Computed values

Compound	Symmetry	System	Theory	Remark	Result
Sr2AgAuO4	C2/m	neutral oxygen interstitial (O_i), calculated in a cell of 24 atoms	B3LYP	doubtful	computed maximum bandgap in the neighbourhood of the Fermi energy 1.150 eV
Ni2AgAl3(11-20) surface	P3m1	4.2 Å slab	PET-OMat-S (machine-learned potential)	-	surface energy σ 1.31 J m⁻²
Mg3ZnGe2Si2O12	P1	-	r2SCAN	-	mean bond length at the Zn site for 6-fold coordination 2.106 Å
MoWPt4	P6/mmm	-	PBEsol+DMFT	-	computed Eg 0.00 eV
Ti7WO16	P1	-	SevenNet-0 (machine-learned potential)	-	Debye characteristic temperature from elastic data 575.2 K
Nb2In5(100) surface	P4/mbm	15.0 Å slab	HSE06	-	density of states within about 0.2 eV of the Fermi energy 0.481 states/eV per atom
Mn4GaGe	Cmcm	-	HSE06	-	computed Eg 0.00 eV
B<sub>6</sub>C	R-3m, #166	Zn on the B site (next to 1 C), 1 in 48	AM05	doubtful: it includes the strain energy of another functional's geometry	ΔE_sub 3.52 eV